| compound | symmetry | functional | (ρλ)_avg over directions [10⁻¹⁶ Ω m²] | in-plane ρ_0 × λ (⊥ c) [10⁻¹⁶ Ω m²] | bulk resistivity × MFP, c direction [10⁻¹⁶ Ω m²] | Poisson's ratio (Hill) | polycrystalline longitudinal sound velocity [km/s] | transverse sound velocity v_t of the polycrystalline aggregate [km/s] |
|---|---|---|---|---|---|---|---|---|
| GaRuV | I4mm, no. 107 | PBEsol | 15.87 | 14.23 | 20.63 | 0.303 | 6.109 | 3.248 |